Simulation summary

crystal  space group  experiment  theory  result
Ba₂PF  Pnma, No. 62  -  r2SCAN meta-GGA  ρ 4.30 g/cm³; decomposition energy (negative if stable) 60 meV per atom; E_coh 4.37 eV per atom
Cu₂CoScO₅  Pna2₁, No. 33  -  r2SCAN+U  ρ 5.30 g/cm³; decomposition energy (negative if stable) 131 meV per atom
FeAlO₃  C2/m, No. 12  -  r2SCAN+U  ρ 4.30 g/cm³; decomposition energy (negative if stable) 63 meV per atom
SmFeO3  R3c  SmFeO3 (Pnma): density = 7.239 g/cm³ (single crystal, X-ray density, X-ray diffraction)  r2SCAN meta-GGA  ρ 7.25 g/cm³; decomposition energy (negative if stable) 38 meV per atom
AlZr₃N₅  Pnma, No. 62  -  r2SCAN meta-GGA  ρ 5.35 g/cm³; decomposition energy (negative if stable) 60 meV per atom; E_coh 6.66 eV per atom
Cr₂SnSe₅  Pnna, No. 52  -  r2SCAN+rVV10  ρ 5.78 g/cm³; E_coh 3.73 eV per atom
Zr₁₀O₁₄N₂Se₃  I4̄m2, No. 119  -  r2SCAN+rVV10  ρ 6.14 g/cm³; decomposition energy (negative if stable) 86 meV per atom; E_coh 7.21 eV per atom
GaSn₂Sb  I4̄2d, No. 122  -  r2SCAN+rVV10  ρ 5.59 g/cm³; decomposition energy (negative if stable) 82 meV per atom; E_coh 3.21 eV per atom; N(EF) 0.01 per eV per atom